Within harmonic transition-state theory on RPBE//rev-vdW-DF2, N2O(ads) → N2(ads) + O(ads) on MeCp-covered Ir(111) (1.9 MeCp/nm²) (supercell area of 1.61 nm²) is found to have a log10 of the backward rate constant in s⁻¹ (300 °C, per site at unit coverages) of -4.9 and a log10 of the reaction probability per collision from the gas (300 °C, if the layer doesn't block it) of -4.9.